First-principles data

r2SCAN+rVV10 predicts that Cs3Sc3TiS8 in R-3m has a m<sub>e</sub>* of 1.20 m₀.